formula; symmetry; system; functional; result
GaHfBO₅; P1̄; -; r²SCAN; "density ρ 6.90 g/cc; cohesive energy per atom 6.51 eV/atom"
Fe(AsF₆)₂F; Pnma; -; r2SCAN+U+rVV10; calculated E_g^dir 3.46 eV
CaTi₅Ag; R3m; -; r²SCAN; E_f 0.19 eV/atom
Cr5B; Pmmm; -; r²SCAN; "largest site-resolved magnetic moment 2.48 μ_B; saturation magnetic polarisation J_s 0.09 T; abs(P(E_F)) 21 %"
SiB₂O₅; P4₁22; NM calculation; r2SCAN+rVV10; cell volume per atom 12.4 A^3/atom
Ca₂La₂O₅; I4/mmm; -; r²SCAN; calculated energy gap 2.31 eV
Ba2Mn(OH)6; P21/c; -; r2SCAN+U; bulk modulus 44 GPa
Ca4Y2Mn3Al9; P-3m1; -; r²SCAN; "modulus of rigidity 49 GPa; tensile modulus 116 GPa"